First-principles data

When a Ga-site vacancy close to the Al2O3/In0.5Ga0.5As(001) interface (As-terminated substrate) (distance 8.4 Å into In0.5Ga0.5As from interface 2, As-terminated (001) lower face of In0.5Ga0.5As meeting Al2O3, site coordinated by 4 As) is calculated with TASK (remark: one site in one model; a metastable level in HSE06; the defect moves or rebonds away from this site; not converged with the cell's size; the same calculation in HSE06 missed its lab check), the transition level above valence band of In0.5Ga0.5As (+1/0) is 0.75 eV.